DFT results

MoN(0001)/w-Zn0.67Mg0.33O(0001)/MoN(0001) junction in short circuit with N termination of both electrodes, 8 cation planes thick, ordered alloy with zigzag chains of the rarer cation, NiAs-type MoN strained to fit the film, abrupt single-domain model, planes counted from the interface that the polarization points away from / r2SCAN+rVV10 (remark: not checked against measurements; an electrode reconstructed) / density of states at the Fermi level in cation plane 7: 0.021 per eV per cation / density of states at the Fermi level in cation plane 8: 0.033 per eV per cation
shorted FeCAP made of (001)-oriented Pca21 ZrO2 and (111)-oriented, titanium-terminated TiN electrodes, 8 cation planes thick, rock-salt TiN strained to fit the film, abrupt single-domain model, polarization counted from cubic fluorite, polarized from bottom to top, with one O moved from the film's outermost layer into the electrode at the top interface, one per 80 Å², neutral cell, planes counted from the interface that the polarization points away from / r2SCAN+rVV10 (remark: not checked against measurements; an electrode reconstructed; the defect may be spread over several sites) / density of states at the Fermi level in cation plane 7: 0.14 per eV per cation / density of states at the Fermi level in cation plane 8: 0.32 per eV per cation